LDA run on O8Si2SnTi (No. 47) (remark: doubtful: it includes the strain energy of another functional's geometry) finished: formation energy referenced to the Pmmm phases of TiSiO4 and SnSiO4 = 13.23 meV atom⁻¹